Relaxed structures from a DFT study of Ru(tmm)(CO)3 adsorbed on Al-terminated RuAl(100) precovered with 1.9 tmm per nm²

They can include metastable forms and reference structures, such as a clean host or a free molecule. Learned potentials proposed many of the starting structures, and made any amorphous part.

A slab (Al72C19H24O3Ru55), relaxed in rev-vdW-DF2 with the first 72 atoms held:
173
Lattice="12.6974 0 0 0 12.6974 0 0 0 30" pbc="T T F"
Al 0 0 6
Al 4.233 0 6
Al 8.465 0 6
Al 2.116 2.116 6
Al 6.349 2.116 6
Al 10.581 2.116 6
Al 0 4.233 6
Al 4.233 4.233 6
Al 8.465 4.233 6
Al 2.116 6.349 6
Al 6.349 6.349 6
Al 10.581 6.349 6
Al 0 8.465 6
Al 4.233 8.465 6
Al 8.465 8.465 6
Al 2.116 10.581 6
Al 6.349 10.581 6
Al 10.581 10.581 6
Ru 2.116 0 7.496
Ru 6.349 0 7.496
Ru 10.581 0 7.496
Ru 0 2.116 7.496
Ru 4.233 2.116 7.496
Ru 8.465 2.116 7.496
Ru 2.116 4.233 7.496
Ru 6.349 4.233 7.496
Ru 10.581 4.233 7.496
Ru 0 6.349 7.496
Ru 4.233 6.349 7.496
Ru 8.465 6.349 7.496
Ru 2.116 8.465 7.496
Ru 6.349 8.465 7.496
Ru 10.581 8.465 7.496
Ru 0 10.581 7.496
Ru 4.233 10.581 7.496
Ru 8.465 10.581 7.496
Al 0 0 8.993
Al 4.233 0 8.993
Al 8.465 0 8.993
Al 2.116 2.116 8.993
Al 6.349 2.116 8.993
Al 10.581 2.116 8.993
Al 0 4.233 8.993
Al 4.233 4.233 8.993
Al 8.465 4.233 8.993
Al 2.116 6.349 8.993
Al 6.349 6.349 8.993
Al 10.581 6.349 8.993
Al 0 8.465 8.993
Al 4.233 8.465 8.993
Al 8.465 8.465 8.993
Al 2.116 10.581 8.993
Al 6.349 10.581 8.993
Al 10.581 10.581 8.993
Ru 2.116 0 10.489
Ru 6.349 0 10.489
Ru 10.581 0 10.489
Ru 0 2.116 10.489
Ru 4.233 2.116 10.489
Ru 8.465 2.116 10.489
Ru 2.116 4.233 10.489
Ru 6.349 4.233 10.489
Ru 10.581 4.233 10.489
Ru 0 6.349 10.489
Ru 4.233 6.349 10.489
Ru 8.465 6.349 10.489
Ru 2.116 8.465 10.489
Ru 6.349 8.465 10.489
Ru 10.581 8.465 10.489
Ru 0 10.581 10.489
Ru 4.233 10.581 10.489
Ru 8.465 10.581 10.489
Al 10.583 2.115 11.93
Al 10.578 6.37 11.942
Al 0.009 8.465 11.945
Al 8.461 8.465 11.935
Al 10.578 10.565 11.947
Al 0.008 0.013 11.957
Al 4.247 0.02 11.997
Al 8.436 0.009 11.964
Al 2.148 2.146 12.005
Al 6.311 2.117 12.029
Al 0.043 4.225 11.981
Al 4.237 4.223 12.031
Al 8.446 4.221 11.951
Al 2.123 6.301 12.004
Al 6.343 6.323 11.981
Al 4.212 8.455 11.953
Al 2.122 10.583 11.952
Al 6.351 10.615 11.974
Ru 10.571 4.279 13.4
Ru 6.314 8.473 13.417
Ru 10.589 8.464 13.442
Ru 10.575 12.657 13.412
Ru 0.018 2.121 13.516
Ru 8.439 2.114 13.488
Ru 8.465 6.303 13.507
Ru 12.668 6.313 13.519
Ru 4.259 6.358 13.535
Ru 2.119 8.461 13.479
Ru 4.262 10.553 13.524
Ru 8.462 10.626 13.507
Ru 12.675 10.623 13.521
Ru 2.069 12.687 13.503
Ru 4.237 2.139 13.647
Ru 6.453 4.261 13.611
Ru 6.406 12.671 13.616
Ru 2.105 4.226 13.807
Al 10.564 2.116 14.616
Al 8.454 8.465 14.632
Al 12.694 8.469 14.704
Al 2.106 10.578 14.738
Al 4.236 12.65 14.75
Al 2.052 1.99 14.914
Al 4.423 4.284 14.902
Al 10.562 6.436 14.904
Al 2.067 6.469 14.884
Al 4.189 8.455 14.917
Al 10.556 10.497 14.895
Al 8.597 0.024 14.993
Al 12.539 0.026 14.995
Al 6.418 2.103 15.045
Al 8.61 4.203 15.004
Al 12.493 4.205 14.995
Al 6.391 6.495 15.002
Al 6.388 10.488 14.998
C 2.408 4.367 15.826
O 2.166 5.519 16.468
Ru 3.361 2.889 17.037
C 9.312 4.218 17.043
C 11.852 4.231 17.023
H 5.883 4.512 17.05
C 10.572 6.344 17.027
C 6.463 7.288 17.026
C 4.296 8.47 17.048
C 6.366 9.831 17.036
C 10.559 10.564 17.014
C 9.283 12.679 17.03
C 11.825 12.68 17.025
C 2.473 1.205 17.146
C 6.538 1.929 17.077
C 10.579 4.921 17.122
C 5.718 8.534 17.124
C 10.554 11.988 17.112
H 6.579 0.852 17.307
H 11.49 6.856 17.338
H 7.526 7.387 17.292
H 9.649 10.046 17.338
H 11.479 10.056 17.329
H 9.324 1.026 17.365
H 11.789 1.03 17.357
H 7.504 2.361 17.379
H 9.38 3.17 17.364
H 11.825 3.188 17.367
H 9.659 6.851 17.359
H 3.825 7.527 17.35
H 3.746 9.363 17.37
H 7.412 9.83 17.373
H 12.67 4.786 17.502
H 5.796 10.627 17.541
H 8.47 12.143 17.544
H 12.631 12.141 17.539
O 2.156 0.166 17.593
H 8.498 4.735 17.576
H 5.998 6.494 17.626
C 5.203 3.982 17.724
C 5.487 2.576 17.887
C 2.414 3.659 18.472
H 4.898 4.575 18.59
H 4.732 0.751 18.747
C 4.624 1.838 18.716
O 1.815 4.114 19.347
H 4.166 2.283 19.599
